When RbTlIrF₆ (space group P3̄1c, no. 163) is calculated with r2SCAN meta-GGA, the E_above_hull is 44 meV per atom, the cohesive energy (E_coh) is 3.81 eV/atom, the mass density is 6.19 g cm⁻³ and the formation enthalpy with spin-orbit coupling is -2.126 eV/atom.
We ran r2SCAN+rVV10 on In4As3S (space group I-42m) and found that its computed band gap is 0.00 eV.